gaseous BMe(NH2), name: amido(methyl)boron
functional: binary-encounter-Bethe (BEB) theory on G0W0 levels//ωB97X-D3(BJ)
remark: not checked against measurements
electron energy at the ionization cross section maximum: 70 eV

the gas-phase ion-pair formation e⁻ + W(NtBu)(NMe2) → W(NtBu)⁻ + NMe2⁺ (rearranged) + e⁻
functional: r²SCAN-D4//ωB97X-D3(BJ)
remark: not checked against measurements; a ground state's spin is unsure
thermochemical reaction threshold ΔE(0 K): 8.94 eV

Pca2₁ ZrO2 with 6.25% Er on cation sites, compensated by vacancies on 1.56% of O sites, (001) film at +2% biaxial strain, one quasi-random Zr30Er2O63 cell, uniform polarization reversal with oxygen crossing the cation planes, through Pbcm
functional: r²SCAN+rVV10
remark: not checked against measurements
polarization reversal barrier: 140.0 meV per formula unit
energy difference between the reversed and initial states at fixed dopant positions: 2.9 meV per formula unit
ferroelectric polarization P_s along c, half of the total reversal 2P_s: 69.1 μC cm⁻²

quartz-type germanium oxide, substitutional F impurity at the O site adjacent to a Ge vacancy (FO–VGe), charge 0, spin 1/2, about C1 symmetry, nucleus: Ge with 4 O at 1.73 to 1.74 Å, 4.39 Å from the atom with the most spin
functional: r²SCAN on HSE06 geometries
remark: the isotropic part lacks core polarization
⁷³Ge Fermi contact hyperfine interaction: 1.18 MHz
⁷³Ge axial hyperfine parameter b (defined by A∥ = a + 2b): -0.01 MHz

a-WO3, reaction W-O + HBr → W-Br + H-O of one molecule with one W-O bond, at one 1.7 Å bond picked for a low transition state, with the attacked W bonded to 5 O, and the leaving O to 1 W
functional: r²SCAN+rVV10
remark: a learned potential made the glass; other bonds change too; its cells are open ones, with large voids; the attacked bond doesn't fully break
reaction-energy zero-point correction ΔZPE (free gas and pristine glass as reference): 0.13 eV

clean GaSb (110), reaction Be (adatom) + Ga (top layer) → Be (top layer) + Ga (adatom) (incorporation of an adatom), 1.58 nm² cell
functional: r²SCAN+rVV10
remark: includes a rearrangement of the surface
Bader charge of the Be adatom: 1.35 e

amorphous Ga-Zn mixed oxide with a molar Ga-to-Zn ratio of 1:2, Zn atom (neighbours O at 1.91, 1.93, 2.11 and 2.48 Å; nearest metal Ga at 2.87 Å; 1.88 Å from the defect) at an O vacancy (charge +1; the missing O was bonded to 1 Ga and 2 Zn; nearest metals Ga at 1.6 Å, Zn at 1.9 Å, Zn at 2.1 Å, Ga at 2.9 Å and Zn at 3.4 Å)
functional: LAK on r²SCAN geometries
remark: a learned potential made the glass; this form is never the stable one in HSE06
atomic s spin population ρ_s in the PAW sphere: 0.003 electrons
p-projected spin density integrated over the atomic PAW sphere: 0.024 electrons
local d spin magnetization in the PAW sphere: 0.026 electrons

reaction Ru(EtCp)* + H* → Ru* + EtCpH* on Al/Ru-terminated RuAl(110), EtCpH: 1-ethylcyclopentadiene
functional: rev-vdW-DF2
remark: this method missed its lab check; DFT didn't follow the whole path
energy barrier measured from the isolated adsorbed reactants: 2.12 eV

niobium(IV) carbide (NbC) (space group Fm-3m, #225), Ir interstitial migration
functional: optB86b-vdW on r²SCAN geometries
remark: not checked against measurements
migration barrier in all three dimensions: 2.00 eV
transition-state solution energy of Ir, highest saddle, vs. elemental bulk Ir: 9.87 eV
relative energy of the true interstitial configuration, referenced to the most stable configuration with the atom on a host site: 0.51 eV
direct interstitial hopping barrier (no intermediate substitutional configuration): 1.49 eV

hydroxylated α-Al2O3(0001) with 15.3 bridging OH per nm², reaction O-H* + Ge(OMe)4 → O-Ge(OMe)3* + MeOH (first ligand exchange), 1.37 nm² cell
functional: RPBE//r²SCAN+rVV10
remark: r2SCAN+rVV10 missed its lab check on barriers; a higher saddle may lie on the way; no saddle was found
overall energy barrier including desorption (largest rise from any state to a subsequent one): 1.07 eV

ordered Hf0.5Zr0.5O2 (space group Pc, #7), substitutional Ta impurity at the Hf site adjacent to a Hf vacancy (TaHf–VHf), an ordered alloy, in its lowest form at each charge
functional: r2SCAN
remark: not checked against measurements
Ω_rel for q = -3 with E_F at the valence-band maximum: 4.6 Å^3
ΔV_rel (q = -3, E_F = E_C): -1.7 Å^3
dΔE_f/dε for (001) in-plane biaxial strain (positive in tension), q = -3, ε_F = 0 at the VBM: -44 meV/%
formation energy change per unit tensile strain under [100] uniaxial stress, q = -3, E_F at the valence band maximum: 38 meV/%

bare W(110), band of the antisymmetric W-C stretch of C bonded to O and three W (mixed with the symmetric W-O stretch of O bonded to C and two W; the higher in wavenumber of 2 such; one mode per cell) at the reacting site after the step Mo(CO)6 → Mo(CO)5* + CO*, 1.1 nm² cell
functional: PBEsol
remark: not checked against measurements; the product may have lower forms
integrated IR absorption intensity per cell, polarised along the surface normal: 0.0 km/mol

the reaction Si3H8* + Br* → SiH3SiH2SiH2* + HBr* on Sc/Si-terminated ScSi(010) (axes c < a < b)
functional: harmonic transition-state theory on RPBE//rev-vdW-DF2
remark: an adsorbate has partly split; no saddle, and the path may rise further
log10 k_b (s⁻¹ per site, unit coverages) at 300 °C: 7.9

β-gallia, substitutional C impurity at the O site (CO), threefold (two tetrahedral Ga neighbors) O site, charge -1, 1 unpaired electron, no free-carrier scattering, 1e20 defects/cm³, averaged over directions
functional: HSE06 (partly with r²SCAN force constants) + T-matrix and Boltzmann transport
remark: the same calculation in r2SCAN missed its lab check on dopants that give free carriers; the defect's scattering is probably a little low; leaves out scattering by the defect's spin or reorientation
lattice thermal conductivity κ_L at room temperature including only the force-constant perturbation of the defect: 15.3 W/m-K

NiSi(010) (clean surface, Pnma indexing, b = shortest axis), N atom (in C6H18N3Sn; bonded to 2 C and Sn, and to Si of the surface; N-C 1.49 Å, N-Sn 2.30 Å, N-surface Si 1.89 Å) of reacted Sn(NMe2)4 (split into C6H18N3Sn (on Ni and Si) and C2H6N (on Si)), coverage 0.44 per nm²
functional: RPBE ΔSCF on r²SCAN+rVV10 geometries
remark: not checked against measurements; the thin slab distorts; the surface is metastable, as it has a lower form; other products may be lower
work-function-corrected N 1s binding energy shift (adsorbate-free surface Φ added) from N bonded to 2 C and Sn in tetrakis(dimethylamido)tin(IV) vapour: 0.63 eV

reaction Cu(P(CH3)3)(acac)* → Cu(CH3C(O)CHC(CH2)O)(P(CH3)3)* + H* on Al-terminated θ-CuAl2(001) precovered with 5.5 CH3 per nm², 1.83 nm² cell, acac: acetylacetonate
functional: harmonic transition-state theory on RPBE//rev-vdW-DF2
remark: the surface itself rearranges; the layer rearranges into a higher form than its reference, and a lower one may exist; may be too fast, as any rise to the separated fragments isn't counted
log10(s_r) at 300 °C, with s_r the reactive sticking coefficient without blocking by the layer: -24.1

aluminium nitride (AlN), substitutional Ir impurity at the Al site (IrAl), charge -1, spin 3/2, about C3v symmetry, nucleus: Al with 4 N at 1.89 Å, 5.12 Å from the atom with the most spin
functional: HSE06
remark: the isotropic part lacks core polarization
isotropic component of the aluminum-27 hyperfine interaction: 3.00 MHz
b(²⁷Al) = (A_∥ − A_iso)/2: 0.37 MHz

monoclinic zirconium oxide (space group P2_1/c, #14), substitutional W impurity at the Zr site (WZr), charge +1, spin 1/2, about C1 symmetry, nucleus: O with 1 W at 2.09 Å and 3 Zr at 2.20 to 2.32 Å, 2.09 Å from the atom with the most spin
functional: DD-PBE0 on HSE06 geometries
isotropic hyperfine interaction with the oxygen-17 nucleus: 0.07 MHz
¹⁷O anisotropic hfi parameter (A∥ − a)/2: -5.74 MHz
¹⁷O quadrupolar coupling constant C_Q: -2.68 MHz
net unpaired spin inside the atomic Voronoi polyhedron: 0.042 electrons

Sr/Hf co-doped CaTiO3 perovskite (6 Sr replacing Ca and 6 Hf replacing Ti per 8 f.u.), one quasi-random cell, stress-free, space group P1
functional: HSE06 on r²SCAN+rVV10 geometries
remark: not checked against measurements
calculated band gap E_g: 4.70 eV

amorphous SiO2 surface model (OH coverage = 4.1 nm⁻²), band of the antisymmetric C-H stretch of CH2 bonded to C and Si (mixed with the C-H stretch of CH2 bonded to two C; one mode per cell) at the reacting site before the step O-H* + O-Si(nPr)Cl2* → (O)2Si(nPr)Cl* + HCl (earlier: Si(nPr)Cl3 binds at O-H and loses Cl as HCl), 1.5 nm² cell
functional: r²SCAN+rVV10
remark: not checked against measurements; one small patch, and a learned potential made the glass
integrated IR absorption intensity per cell, polarised along the surface normal: 0.0 km/mol

rutile TiO2 (space group P42/mnm), Al on Ti's site next to interstitial H, charge -1, spin 1/2, about C1 symmetry, nucleus: Ti with 6 O at 1.87 to 2.05 Å, 2.89 Å from the atom with the most spin
functional: HSE06
net unpaired spin inside the atomic Voronoi polyhedron: 0.064 electrons
s contribution to the site's PAW-sphere spin magnetisation: 0.001 electrons
d-projected spin magnetization within the atom's PAW sphere: 0.064 electrons

zinc(II) oxide (ZnO), substitutional Te impurity at the O site (TeO), charge +1, spin 1/2, about C1 symmetry, nucleus: O with 4 Zn at 1.95 to 2.01 Å, 3.18 Å from the atom with the most spin
functional: r²SCAN on HSE06 geometries
¹⁷O quadrupolar coupling constant C_Q: -1.25 MHz
net unpaired spin inside the atomic Voronoi polyhedron: 0.093 electrons

amorphous 2:1:3 indium-gallium-zinc oxide, O atom (bonded to 2 In and 1 Zn; 3.96 Å from the defect) at an O vacancy holding one H (charge -1; as H on metal; the missing O was bonded to 2 In and 2 Zn; nearest metals Zn at 1.8 Å, Zn at 1.9 Å, In at 2.4 Å, In at 3.1 Å and Zn at 3.5 Å)
functional: r2SCAN
remark: such values missed their lab check; a learned potential made the glass; the structure isn't a minimum in HSE06; it may ionize in a larger cell; metals trap two of the electrons, and in HSE06 such forms are almost never as stable as charge +1
¹⁷O C_Q: 4.26 MHz
quadrupole asymmetry parameter η: 0.80

rutile SnO2 (space group P42/mnm), Sb on Sn's site next to Zn on Sn's site, charge 0, spin 1/2, about Cs symmetry, nucleus: Sb with 6 O at 1.94 to 2.03 Å, part of the defect, 4.99 Å from the atom with the most spin
functional: PBEsol on HSE06 geometries
electric quadrupole coupling eQV_zz/h of the antimony-121 nucleus: -59.8 MHz
net unpaired spin inside the atomic Voronoi polyhedron: 0.000 electrons